Simulation summary

We ran LAK on r2SCAN geometries on an O atom (bonded to 1 Ga and 2 Zn; 2.62 Å from the defect) at interstitial H (charge -1; as H on metal; nearest metals Zn at 1.6 Å, In at 2.1 Å, Zn at 2.1 Å, Ga at 3.0 Å and In at 3.2 Å) in a-InGaZnO4 (low density, 4.75 g/cc) (remark: such values missed their lab check; a learned potential made the glass; usually not the lowest form at this charge) and found that its ¹⁷O quadrupolar coupling constant C_Q is 5.38 MHz.